At the r2SCAN+rVV10 level, a neutral C atom on P's site in H-covered, 2×2-reconstructed InP(001) surface (one H per dimer, 1.39 nm² cell) (remark: a carrier lies partly on the slab's underside) shows a mean length of the C atom's bonds to the host (in the top atomic layer (a covered site)) of 2.13 Å, a mean length of the C atom's bonds to the host (in the top atomic layer (a threefold site next to one anion)) of 2.08 Å, a bond length averaged over all bonds from a third-atomic-layer C atom to the host lattice of 2.19 Å, a mean length of the C atom's bonds to the host (in the fifth atomic layer) of 2.21 Å, a mean length of the C atom's bonds to the host (in the seventh atomic layer) of 2.21 Å and a mean length of the C atom's bonds to the host (in the ninth atomic layer) of 2.21 Å.